Simulation summary

r²SCAN+SOC predicts that the (110) surface of MgZrPdZn (space group F-43m) (13.7 Å slab) has a calculated band gap of 0.00 eV.